With r2SCAN shifted to the HSE06 gap + SOC, we obtain for Bi1 Ca1 I6 Rb1 in P312 a calculated onset above band gap of 0.01 eV, an onset of direct absorption at 10 per μm of 2.63 eV, a direct absorption at 589 nm of 0.00 per μm and an efficiency of an ideal solar cell 0.5 μm thick by direct absorption of 12.5 %.
With r2SCAN+rVV10, we obtain for Ag2 Ge1 In2 Se6 in Cc a shear modulus of 16.4 GPa, a Young's modulus of 42.6 GPa, a Poisson ratio of 0.30, a density of 5.75 g/cm³, a hydrostatic bulk modulus of 34.6 GPa and a universal anisotropy index of 0.33.